Calculated properties

- Ca₂La₄SrBaO₁₀ (#97): TASK reciprocal of the direction-averaged inverse hole effective mass 4.395 mₑ
- In₂Pt₃Sr (#191): hybrid DFT (HSE06) mean density of states in a window of roughly ±0.2 eV centred on E_F 0.275 states/eV per atom, isotropic shear modulus μ (Hill approximation) 57.62 GPa, polycrystalline Young's modulus (Hill) 148.2 GPa, elastic tensor component C11 175.2 GPa, elastic tensor component C12 58.79 GPa, elastic tensor component C13 83.26 GPa
- Pd₂Nb (#71): PET-OMat-S (machine-learned potential) lowest zone-centre optic mode frequency (negative when imaginary) 126.9 1/cm
- CuNi₂PdSc₄ (#166), biaxially strained by -0.5% in the (101̄0) plane: DFT-PBEsol lowest zone-centre optic mode frequency (negative when imaginary) 72.61 1/cm